Simulation summary

- rhombohedral B₂InO₆Tl (R32): DFT-r2SCAN bulk elastic modulus 157 GPa
- hexagonal Sc₄Sr₃Zn₁₀ (P6̄m2): DFT-PBEsol bulk elastic modulus 43 GPa
- RbSr3AsI4 (P21/m): DFT-r2SCAN bulk elastic modulus 12 GPa
- rhombohedral Ir₂N₈Nb₉ (R3m): DFT (LDA) bulk elastic modulus 340 GPa
- cubic Al₂OSc₆ (Fm3̄m): DFT-r2SCAN bulk elastic modulus 84 GPa
- monoclinic AsFe₄P₃ (Pm): DFT-r2SCAN bulk elastic modulus 141 GPa
- orthorhombic Mg₅PdRh₂ (Immm): DFT (LDA) bulk elastic modulus 94 GPa
- tetragonal LiPd₄ (I4/m): DFT-r2SCAN bulk elastic modulus 143 GPa
- monoclinic tantalum oxytriiodide (C2/m): r²SCAN+rVV10 bulk elastic modulus 26 GPa
- LuMn26Co27 (R3m): DFT-r2SCAN bulk elastic modulus 183 GPa
- orthorhombic LiSSbSe (Pnma): r²SCAN+rVV10 bulk elastic modulus 34 GPa
- trigonal BiCoO₆Te (P3̄1c): DFT-r2SCAN bulk elastic modulus 160 GPa
- Ag2GaO4 (I41/amd): DFT-r2SCAN bulk elastic modulus 77 GPa
- Ruddlesden-Popper Fe₂O₆Sr₃: r²SCAN+U bulk elastic modulus 121 GPa
- orthorhombic O₄Ti₃ (Cmmm): DFT-r2SCAN bulk elastic modulus 194 GPa
- monoclinic Al₃InMg₂Se₄Te₄ (P2): r²SCAN+rVV10 bulk elastic modulus 34 GPa
- orthorhombic CuLaTe₂ (Pnma): r²SCAN+rVV10 bulk elastic modulus 52 GPa
- orthorhombic Bi₄InNi₂Pb₂ (Pmn2₁): DFT-r2SCAN bulk elastic modulus 26 GPa
- rhombohedral Hf₂N₉Sc₈ (R3̄m): DFT-r2SCAN bulk elastic modulus 206 GPa
- tetragonal CLa₃Sb (P4/mbm): DFT-r2SCAN bulk elastic modulus 67 GPa
- hexagonal KNbS₂ (P6₃/mmc): DFT-r2SCAN bulk elastic modulus 78 GPa
- cubic As₇Mo₆Ni₁₆ (Fm3̄m): DFT-r2SCAN bulk elastic modulus 198 GPa
- trigonal Pt₉Sb₂Tm (P3̄m1): DFT-r2SCAN bulk elastic modulus 205 GPa
- cubic Ge₃Lu₂Y₂ (I2₁3): DFT-r2SCAN bulk elastic modulus 75 GPa